Simulation summary

Ru2SnSi (P-6m2); PET-OMat-S (machine-learned potential); cell volume per atom: 17.9 Å^3/atom
Sn₂Pb₃Si₃ (Pm, #6); PBE; cell volume per atom: 31.8 Å^3/atom